Compound, System, Method, Remark, Result
the reaction Ti(NH3)Cl2* → Ti(HCl)(NH2)Cl* on N/Ti-terminated TiN(100), -, rev-vdW-DF2, -, N-H distance in the transition state (breaking bond) 2.41 Å; Cl-H distance in the transition state (forming bond) 1.30 Å; magnitude of the transition state's imaginary frequency (rigid slab) 223 cm-1; net Bader charge on the adsorbate in the transition state -0.09 e; zero-point correction to the forward barrier -0.16 eV
NH₃* → NH₂* + H* on Mo(110) precovered with 3.6 Br/nm², 1.12 nm² cell, rev-vdW-DF2, -, N-H distance in the transition state (breaking bond) 1.33 Å; magnitude of the transition state's imaginary frequency (rigid slab) 1274 cm-1; net Bader charge on the adsorbate in the transition state -0.30 e; zero-point correction to the forward barrier -0.18 eV
the reaction Ta(NH2)Br5* → Ta(HBr)(NH)Br4* on N-terminated ε-TaN(10-11), -, rev-vdW-DF2, "the barrier may be far too high, as the path may not begin at the reactant's lowest pose", N-H distance in the transition state (breaking bond) 1.78 Å; Br-H distance in the transition state (forming bond) 1.53 Å; magnitude of the transition state's imaginary frequency (rigid slab) 323 cm-1; net Bader charge on the adsorbate in the transition state -0.70 e; zero-point correction to the forward barrier -0.16 eV